Calculated properties

Formula & Symmetry & Case & Theory & Remark & Result \\
\hline
CoCu & R3̄m & (112̄0) surface plane, 5.0 Å film & HSE06 & - & net moment 1.01 μB per atom \\
KEuPdO₃ & C2/m & (100) surface plane, 18.9 Å film & PBEsol & - & largest spin moment on one atom 6.208 μB \\
ordered GaP₀.₂Sb₀.₈ & I4̄ & Sb_P[0], 40-atom cell & r2SCAN & - & mean outward shift of the defect site's first shell of neighbours 0.212 Å; largest shift of a host atom 0.213 Å \\
MgZn5S4Se2 & P3m1 & Sb substituting for Se (next to 3 Mg and 1 Zn), 1 in 6 & vdW-DF2 & doubtful: the moment doesn't fit the electron count, so bands are partly filled on this k-mesh & net spin moment of the cell 0.751 μB; largest spin moment on one atom 0.190 μB \\
Ru2CoAl2 & I4/mmm & (101) surface, 9.0 Å film & HISS & - & density of states within about 0.2 eV of the Fermi level 0.308 states/eV per atom; spin polarisation near the Fermi level 14.21 %; largest spin moment on one atom 2.530 μB \\
zinc-blende CdTe & F4̄3m & Zr_Cd, 1 in 16 & r2SCAN+rVV10 & - & substitution energy 0.81 eV \\
Li₂Mg₂BiAs & P4̄m2 & - & PET-OMAD-S (machine-learned potential) & - & volume 22.4 Å³ per atom \\
Cd₂HgO₃ & Imm2 & (010) surface plane, 16.2 Å film & HLE17 & - & ionization potential 7.07 eV \\